formula; space group; case; method; remark; ΔE_sub [eV]
Ba7Ca; Fm-3m; La_Ca, substitution level 1/4; PET-OMat-S (machine-learned potential); -; 0.60
Zr4NbAu3; P4/mmm; In_Au (8-fold site), substitution level 1/12; r²SCAN; -; 0.42
Sc4AsTe3; Cmmm; Ni_As, substitution level 1/4; HSE; -; 2.22
LaZn2GaGe; Cmme; Sb substituting for Ge, 1 in 6; r²SCAN; -; 0.41
Ta5W4Mo; P4/mmm; Mn substituting for Ta (site 3 of 3), 1 in 20; MACE-MPA-0 (machine-learned potential); -; 0.95
Pd5Ni2; I4/mmm; Al_Ni, substitution level 1/10; PET-OMat-S (machine-learned potential); -; -2.05
Mg2GaAl3O8; R3m; P substituting for O (next to 3 Al and 1 Mg), 1 in 32; LDA; doubtful: it includes the strain energy of another functional's geometry; 9.53
HgB4O7; Pmn21; Ga_Hg, substitution level 1/4; HSE; -; -1.39
Ru2Co; P-3m1; Pd_Ru, substitution level 1/18; r²SCAN; doubtful; -0.07
ZrMn6GaGe5; P-6m2; Al_Ge (site 4 of 4), substitution level 1/15; GGA-PBEsol; -; 0.19
Na3Mn2SbO6; C2/m; Pb_Mn, substitution level 1/6; r²SCAN; -; 3.06
chalcopyrite CuInS2; I-42d; Ag substituting for In, 1 in 8; r²SCAN+rVV10; -; 1.81